Computed values

CH3CH2I on Ru(0001) with 2.9 TMM nm⁻² preadsorbed, 1.02 nm² cell, tmm: trimethylenemethane
functional: rev-vdW-DF2
remark: this method missed its lab check on clean surfaces; it binds differently on the clean surface
adsorption energy relative to that on the clean surface (positive = destabilized): 1.08 eV